First-principles data

Calculations on an F atom (bonded to 2 Hf of the surface; one of 2 alike) of reacted XeF2 (split into Xe (on Hf) and 2 × F (on Hf)) on bare monoclinic HfO2(001) (coverage 0.95 per nm²) with HSE06 ΔSCF on r2SCAN+rVV10 geometries (remark: not checked against measurements; the surface is metastable, as it has a lower form; other products may be lower) yield a chemical shift ΔE<sub>b</sub> of the fluorine 1s binding energy relative to fluorine bonded to xenon in XeF<sub>2</sub> vapour of -0.94 eV.
Calculations on an F atom (bonded to C; one of 6 alike) of intact adsorbed hexafluoroacetylacetone (enol) on O-terminated TiN(111) (1 ML of O on the sites of the next N layer, with H on one third of the O atoms) (coverage 1.08 per nm²) with PBEsol ΔSCF on r2SCAN+rVV10 geometries (remark: not checked against measurements; an idealized termination; a bond of the surface opens) yield a core-level F 1s binding-energy shift (relative to F bonded to C in gaseous Hhfac, a mean over 6 such atoms, after adding the adsorbate-free surface's work function) of -3.05 eV.
With HSE06 ΔSCF on r2SCAN+rVV10 geometries, we obtain for an F atom (bonded to 2 Zn of the surface) of reacted NF3 (split into NO (with O from the slab, on O) and 3 × F (on Zn)) on ZnO(0001) (wurtzite, hydroxylated, 5.6 bridging OH/nm²) (coverage 0.92 per nm²) (remark: not checked against measurements; the slab has an unscreened polarization field; other products may be lower) a chemical shift ΔE<sub>b</sub> of the fluorine 1s binding energy relative to fluorine bonded to nitrogen in NF<sub>3</sub> vapour of -8.42 eV.
With RPBE ΔSCF on r2SCAN+rVV10 geometries, we obtain for an F atom (in C4HF6; bonded to C; F-C 1.34 Å; one of 4 alike) of reacted hexafluorobutadiene (turned into C4HF6 (with H from the slab, on Ru)) on Ru(0001), with a full layer of H in fcc hollows (coverage 0.99 per nm²) (remark: not checked against measurements; other products may be lower) a core-level F 1s binding-energy shift (relative to F bonded to C in gaseous C4F6, a weighted mean over 6 such atoms, after adding the adsorbate-free surface's work function) of -2.24 eV.
Calculations on an F atom (in F4P; bonded to P; F-P 1.55 Å; one of 2 alike) of reacted PF5 (split into F4HOP (with OH from the slab, with no bond to the surface) and F (on Si)) on α-cristobalite SiO2(101) with 4.9 single silanols per nm² (coverage 0.61 per nm²) with r2SCAN ΔSCF on r2SCAN+rVV10 geometries (remark: not checked against measurements; other products may be lower) yield a F 1s binding energy shift with respect to the mean F bonded to P in the free PF<sub>5</sub> molecule (5 atoms) of -1.15 eV, a F 1s CLS, initial-state component, relative to F bonded to P in PF<sub>5</sub>(g), 5-atom mean of -0.43 eV and a ΔBE_final(F 1s) vs. F bonded to P in gas-phase PF<sub>5</sub>, averaged over 5 atoms of this kind of -0.72 eV.
With HSE06 ΔSCF on r2SCAN+rVV10 geometries, we obtain for an F atom (bonded to 3 La of the surface) of reacted F2 (split into 2 × F (on La)) on hydroxyl-terminated hexagonal La<sub>2</sub>O<sub>3</sub>(0001) with a surface OH density of 10.0 nm⁻² (coverage 0.83 per nm²) (remark: not checked against measurements; one of several forms of this termination; the surface is metastable, as it has a lower form; other products may be lower; a little less sure, as it converged slowly) a ΔBE(F 1s) vs. F bonded to F in F<sub>2</sub>(g) of -9.35 eV.
Calculations on an F atom (bonded to C; one of 6 alike) of intact adsorbed hexafluoroacetylacetone (enol) on bare Cu2O(111) (coverage 0.81 per nm²) with r2SCAN ΔSCF on r2SCAN+rVV10 geometries (remark: not checked against measurements; another termination may be more stable; the surface is metastable, as it has a lower form; includes a rearrangement of the slab; at best metastable, as a reacted form is lower; less sure, as electrons probably drifted into a level that the hole pulls down) yield a ΔE<sub>B</sub>(F 1s) vs. F bonded to C in gas-phase Hhfac, mean of 6 alike atoms of -1.99 eV and a final-state (screening) part of the F 1s shift (relative to F bonded to C in gaseous Hhfac, a mean over 6 such atoms) of -1.75 eV.
Calculations on the Zr-F pair (Zr<sub>Sc</sub>–F<sub>O</sub>) in cubic Sc<sub>2</sub>O<sub>3</sub> in Ia-3 (charge -2, on the Sc site with 6 O at 2.08 to 2.16 Å, atom: F with 3 Sc at 2.15 to 2.28 Å, 1 Zr at 2.62 Å and 4 O at 2.68 to 2.77 Å, part of the defect) with HSE06 ΔSCF on r2SCAN geometries (remark: such values missed their lab check, which had only other elements) yield a F 1s core-level binding energy shift relative to substitutional F on the O site in charge state +1 of -1.41 eV.
Calculations on the F-B pair (F<sub>O</sub>–B<sub>Be</sub>) in bromellite (BeO) (charge 0, atom: F with 3 Be at 1.66 to 1.72 Å, part of the defect) with PBEsol ΔSCF on r2SCAN geometries (remark: such values missed their lab check, which had only other elements) yield a F 1s core-level binding energy shift relative to substitutional F on the O site in charge state +1 of -1.05 eV.
With PBEsol ΔSCF on r2SCAN+rVV10 geometries, we obtain for an F atom (bonded to C, and to Si of the surface) of intact adsorbed CF4 on bare (0001)-oriented β-Si<sub>3</sub>N<sub>4</sub> surface (coverage 0.67 per nm²) (remark: not checked against measurements; the surface is metastable, as it has a lower form; at best metastable, as a reacted form is lower) a chemical shift ΔE<sub>b</sub> of the fluorine 1s binding energy relative to fluorine bonded to carbon in CF<sub>4</sub> vapour of -0.37 eV.
With r2SCAN ΔSCF on r2SCAN+rVV10 geometries, we obtain for an F atom (bonded to C) of intact adsorbed CF on TiSi<sub>2</sub>(001) (Strukturbericht C54, clean surface) (coverage 0.64 per nm²) (remark: not checked against measurements; the thin slab distorts; the surface is metastable, as it has a lower form; at best metastable, as a reacted form is lower) a F 1s binding energy shift relative to F bonded to H in gas-phase HF (work function of the adsorbate-free surface added) of -5.07 eV, a F 1s BE shift, initial-state part (adsorbate-free surface WF added, reference: F bonded to H in gas-phase HF) of -0.12 eV and a F 1s BE shift due to final-state effects, referenced to F bound to H in HF vapor (WF of the adsorbate-free surface added to the BE) of -4.95 eV.
Calculations on the F-F pair (F<sub>O</sub>–F<sub>O</sub>) in cubic Y<sub>2</sub>O<sub>3</sub> (charge 0, atom: F with 4 Y at 2.32 to 2.46 Å, 1 F at 2.48 Å and 4 O at 2.58 to 2.71 Å, part of the defect) with PBEsol ΔSCF on r2SCAN geometries (remark: such values missed their lab check, which had only other elements) yield a F 1s core-level binding energy shift relative to substitutional F on the O site in charge state +1 of -1.41 eV.
With r2SCAN ΔSCF on r2SCAN+rVV10 geometries, we obtain for an F atom (bonded to 3 Co of the surface) of adsorbed atomic F on clean Co(0001) surface (coverage 1.19 per nm²) (remark: not checked against measurements) a F 1s binding energy shift relative to F bonded to H in gas-phase HF (work function of the adsorbate-free surface added) of -5.52 eV, a F 1s BE shift, initial-state part (adsorbate-free surface WF added, reference: F bonded to H in gas-phase HF) of 0.18 eV and a F 1s BE shift due to final-state effects, referenced to F bound to H in HF vapor (WF of the adsorbate-free surface added to the BE) of -5.70 eV.
With CCSD(T) with a fixed core hole on r2SCAN+rVV10 geometries, we obtain for an F atom (bonded to Cl) of gaseous chlorine monofluoride (ClF) (isolated molecule) a chemical shift ΔE<sub>b</sub> of the fluorine 1s binding energy relative to fluorine bonded to hydrogen in HF vapour of -0.08 eV.